- TiZrAs (space group I4/mmm), (100) face, slab thickness = 3.7 Å: r2SCAN+SOC mean density of states in a window of roughly ±0.2 eV centred on EF 1.415 states/eV per atom
- GeSiCSn (space group Pmm2): BEEF-vdW mean density of states in a window of roughly ±0.2 eV centred on EF 0.160 states/eV per atom
- Mo4W2Ta2Ti (space group C2/m), (001) face, slab thickness = 13.4 Å: DFT (r2SCAN) mean density of states in a window of roughly ±0.2 eV centred on EF 0.641 states/eV per atom
- AlZn2CaSi, slab cut parallel to the (100) plane, t_film ≈ 12 Å, surface ∥ parent {100}_tet: HSEsol+SOC mean density of states in a window of roughly ±0.2 eV centred on EF 0.296 states/eV per atom
- TiAlSiN (space group P6_3mc), (10-10) face, slab thickness = 9.8 Å: DFT (LDA) (remark: doubtful: the cells may differ in a second way, such as a distortion that only some of them made, so their differences needn't come from the stated change) mean density of states in a window of roughly ±0.2 eV centred on EF 0.555 states/eV per atom
- SnZr2 (space group Pnma), (100) face, slab thickness = 5.9 Å: r2SCAN+SOC mean density of states in a window of roughly ±0.2 eV centred on EF 1.064 states/eV per atom
- MoTi2Ge2Si4, slab cut parallel to the (001) plane, roughly 13 angstroms thick, using the ordered phase's crystallographic axes, outermost silicon atoms replaced by tin: DFT (PBEsol) mean density of states in a window of roughly ±0.2 eV centred on EF 0.645 states/eV per atom, spin polarization P close to the Fermi level 14.70 %, highest spin magnetic moment among all atomic sites 0.500 μB
- PtPdTe3Se (space group P3m1): DFT (PBEsol) mean density of states in a window of roughly ±0.2 eV centred on EF 0.503 states/eV per atom
- CoIrGe2 (space group P4/mmm), (110) face, slab thickness = 8.2 Å: DFT (LDA) mean density of states in a window of roughly ±0.2 eV centred on EF 0.682 states/eV per atom, highest spin magnetic moment among all atomic sites 0.000 μB
- W4NbS10 (space group Cm), free-standing 2D crystal, 1L nanosheet: rev-vdW-DF2 mean density of states in a window of roughly ±0.2 eV centred on EF 0.260 states/eV per atom
- AlLa5Mg4 (space group P4/mmm), (110) face, slab thickness = 5.5 Å: HSE12s mean density of states in a window of roughly ±0.2 eV centred on EF 1.195 states/eV per atom
- Ti3Hf2Ge4 (space group P2_1/c), (010) face, slab thickness = 6.8 Å: hybrid DFT (HSE06) mean density of states in a window of roughly ±0.2 eV centred on EF 0.570 states/eV per atom
- Mn5Ir (space group P-62m), (10-10) surface, 15.1 Å film: hybrid DFT (HSE06) mean density of states in a window of roughly ±0.2 eV centred on EF 0.670 states/eV per atom
- PtAuSn4 (space group P4/mmm), (101) surface, 15.2 Å film: DFT (PBEsol) (remark: doubtful) mean density of states in a window of roughly ±0.2 eV centred on EF 0.467 states/eV per atom
- Co5GeSi4 (space group P4/m), (110) face, slab thickness = 9.1 Å: hybrid DFT (HSE06) mean density of states in a window of roughly ±0.2 eV centred on EF 0.201 states/eV per atom
- Y4Mg5Ca (space group P4/mmm), (101) face, slab thickness = 11.1 Å: hybrid DFT (HSE06) mean density of states in a window of roughly ±0.2 eV centred on EF 0.878 states/eV per atom
- Al3Ni2IrY3 (space group P-62m), (10-10) face, slab thickness = 6.0 Å: DFT (r2SCAN) mean density of states in a window of roughly ±0.2 eV centred on EF 0.697 states/eV per atom
- Ge3Si6C (space group R3m), (11-20) face, slab thickness = 5.6 Å: hybrid DFT (HSE06) (remark: doubtful: the cells may differ in a second way, such as a distortion that only some of them made, so their differences needn't come from the stated change) mean density of states in a window of roughly ±0.2 eV centred on EF 0.200 states/eV per atom
- Cu8Rh (space group I4/mmm): r2SCAN+D3(BJ)-ATM mean density of states in a window of roughly ±0.2 eV centred on EF 0.408 states/eV per atom
- MoRh3Zn2 (space group P4/mmm), (101) surface, 10.9 Å film: WC mean density of states in a window of roughly ±0.2 eV centred on EF 0.737 states/eV per atom
- Al2AgTi (space group I-4m2), (100) face, slab thickness = 7.8 Å: DFT (r2SCAN) mean density of states in a window of roughly ±0.2 eV centred on EF 0.917 states/eV per atom
- Ni7W6 (space group R-3m), (10-11) face, slab thickness = 12.1 Å: vdW-DF3-opt1 mean density of states in a window of roughly ±0.2 eV centred on EF 1.162 states/eV per atom
- HfYN2 (space group R-3m), (11-20) face, slab thickness = 4.9 Å: r2SCAN+SOC mean density of states in a window of roughly ±0.2 eV centred on EF 0.512 states/eV per atom
- Hf6Sb2As (space group P-62m), (10-10) surface, 6.5 Å film: DFT (r2SCAN) mean density of states in a window of roughly ±0.2 eV centred on EF 0.797 states/eV per atom
- NiMgN (space group P4/mmm): DFT (LDA) mean density of states in a window of roughly ±0.2 eV centred on EF 0.665 states/eV per atom, average Fermi velocity 3.318 10⁵ m/s, highest spin magnetic moment among all atomic sites 0.000 μB, spin polarization P close to the Fermi level -7.12 %
- Zn5Au (space group P2_1/m), (100) face, slab thickness = 7.7 Å: DFT (PBEsol) mean density of states in a window of roughly ±0.2 eV centred on EF 0.373 states/eV per atom
- Sc5GeSe5 (space group C2/m), (100) surface, 11.4 Å film: r2SCAN+SOC mean density of states in a window of roughly ±0.2 eV centred on EF 0.349 states/eV per atom
- Rh2FeTi3 (space group P4/mmm), (101) face, slab thickness = 8.4 Å: DFT (PBEsol) mean density of states in a window of roughly ±0.2 eV centred on EF 0.844 states/eV per atom
- HfAgZn (space group P4/nmm), (100) surface, 7.8 Å film: DFT (LDA) mean density of states in a window of roughly ±0.2 eV centred on EF 0.853 states/eV per atom
- RuNb4Ta5 (space group P4/mmm), (101) face, slab thickness = 9.5 Å: r2SCAN+SOC mean density of states in a window of roughly ±0.2 eV centred on EF 0.956 states/eV per atom
- Pt3Co2 (space group I4/mmm), (110) face, slab thickness = 7.6 Å: DFT (PBEsol) mean density of states in a window of roughly ±0.2 eV centred on EF 1.319 states/eV per atom, spin polarization P close to the Fermi level -51.66 %, highest spin magnetic moment among all atomic sites 2.035 μB
- hR24-WB3, (10-10) face, slab thickness = 6.0 Å: DFT (r2SCAN) mean density of states in a window of roughly ±0.2 eV centred on EF 0.343 states/eV per atom